{"compound": "zinc-blende BP", "space_group": "F-43m", "system": "neutral P vacancy, 32-atom cell, B-rich", "method": "PBE+D3(BJ)", "remark": "doubtful: it includes the strain energy of another functional's geometry", "defect formation enthalpy ΔH_f [eV]": 5.19}